Simulation summary

orthorhombic Cu1 Nb1 Ni6 (space group Cmmm), under biaxial strain of -2% in the (001) plane; vdW-DF2; density of states within about 0.2 eV of the Fermi level: 0.917 states/eV per atom
Sr2IrZnC (space group P4/mmm), on the lattice of Sr2IrAuC; DFT (LDA); density of states within about 0.2 eV of the Fermi level: 0.501 states/eV per atom
ScNi2In (space group Fm-3m); AM05+SOC; density of states within about 0.2 eV of the Fermi level: 0.609 states/eV per atom; mean Fermi velocity: 4.886 10⁵ m/s
tetragonal Au2 Co1 O2 S2 Sr2 (space group I4/mmm); DFT-HSE06; density of states within about 0.2 eV of the Fermi level: 0.023 states/eV per atom; spin polarisation near the Fermi level: 31.00 %; largest spin moment on one atom: 2.623 μB
orthorhombic Ag1 Pt1 V1 W1 (space group Pmmm); HSE12s; density of states within about 0.2 eV of the Fermi level: 0.708 states/eV per atom; mean Fermi velocity: 4.180 10⁵ m/s
triclinic Al5 Ge3 (space group P1); HISS+SOC (remark: doubtful: it relaxed to a cell whose proportions differ from the given one's by over 8%); density of states within about 0.2 eV of the Fermi level: 0.149 states/eV per atom
hexagonal close-packed Ru; DFT-HSE06; density of states within about 0.2 eV of the Fermi level: 0.577 states/eV per atom; mean Fermi velocity: 9.345 10⁵ m/s
trigonal Se4 Sn3 Te2 (space group P-3m1), -0.8% uniaxial strain parallel to [11-20]; r2SCAN+D3(BJ)+SOC; density of states within about 0.2 eV of the Fermi level: 0.159 states/eV per atom
tetragonal Ru5 Si4 Ta1 (space group P4/mmm), pressure: 8 GPa; DFT-r2SCAN; density of states within about 0.2 eV of the Fermi level: 0.330 states/eV per atom
Be2Pb3S3Se2 (space group R-3m); DFT-r2SCAN; density of states within about 0.2 eV of the Fermi level: 0.072 states/eV per atom
cubic Cu1 Ga1 Pd1 Zn1 (space group F-43m); WC; density of states within about 0.2 eV of the Fermi level: 0.281 states/eV per atom; mean Fermi velocity: 11.52 10⁵ m/s
cubic Mo1 Ti1 V2 (space group F-43m); MS0; density of states within about 0.2 eV of the Fermi level: 1.771 states/eV per atom; mean Fermi velocity: 3.571 10⁵ m/s
rhombohedral Ge2 Pb5 Sn1 (space group R3m); MS2; density of states within about 0.2 eV of the Fermi level: 0.217 states/eV per atom
MgCu2SnS4 (space group P-42m), on the lattice of MgCu2SnSe4; DFT-PBEsol; density of states within about 0.2 eV of the Fermi level: 0.219 states/eV per atom
hexagonal Cu1 Ge1 Y1 (space group P6<sub>3</sub>mc); DFT (LDA); density of states within about 0.2 eV of the Fermi level: 0.197 states/eV per atom
InGa2N2As (space group P3m1); MN15-L; density of states within about 0.2 eV of the Fermi level: 0.079 states/eV per atom
orthorhombic Cd1 N1 Zr2 (space group Cmcm); DFT (LDA); density of states within about 0.2 eV of the Fermi level: 0.544 states/eV per atom
tetragonal V2 W1 (space group I4/mmm); DFT-HSE06; density of states within about 0.2 eV of the Fermi level: 0.926 states/eV per atom; mean Fermi velocity: 5.264 10⁵ m/s
tetragonal Ba2 Mn1 O2 P2 Zn2 (space group I4/mmm); optB88-vdW; density of states within about 0.2 eV of the Fermi level: 0.333 states/eV per atom; spin polarisation near the Fermi level: -71.98 %; largest spin moment on one atom: 3.965 μB
tetragonal Co1 Cu5 (space group P4/mmm), +1.5% uniaxial strain parallel to [001]; DFT-PBEsol; density of states within about 0.2 eV of the Fermi level: 0.587 states/eV per atom; spin polarisation near the Fermi level: -48.55 %; largest spin moment on one atom: 1.626 μB; energy relative to the unstrained cell: 0.920 meV/atom; uniaxial stress, positive in tension: 1.685 GPa
trigonal Hf3 S2 Se3 Te1 (space group P3m1); DFT-r2SCAN; density of states within about 0.2 eV of the Fermi level: 0.167 states/eV per atom
tetragonal Ca1 Ge1 Zn1 (space group P4/nmm), in the unit cell of CaZnSn; MS2; density of states within about 0.2 eV of the Fermi level: 0.209 states/eV per atom
Sc3GeTe2 (space group P-3m1), on the lattice of Y3GeTe2; DFT (LDA); density of states within about 0.2 eV of the Fermi level: 0.630 states/eV per atom
cubic Al1 N3 Zr4 (space group Pm-3m); DFT-HSE06; density of states within about 0.2 eV of the Fermi level: 0.247 states/eV per atom; shear modulus (Hill average): 108.8 GPa; Young's modulus (Hill average): 273.3 GPa; elastic constant C11: 378.7 GPa; elastic constant C12: 90.89 GPa; elastic constant C44: 90.06 GPa